According to r2SCAN, Co3Ni2Pt (space group C2) has a spin polarization ratio at the Fermi energy (absolute value) of 63 % and an energy of the lowest non-ferromagnetic order relative to the ferromagnetic state of 31 meV per magnetic atom.